DFT results

When a neutral nitrogen vacancy in cubic Y3InN (yttrium indium nitride) (Pm-3m) is calculated with r²SCAN, the M_tot(with vacancy) − M_tot(pristine) is 0.00 Bohr magnetons. When a neutral Al vacancy in Al2GeO5 (Pnnm) is calculated with r²SCAN, the M_tot(with vacancy) − M_tot(pristine) is 1 Bohr magnetons.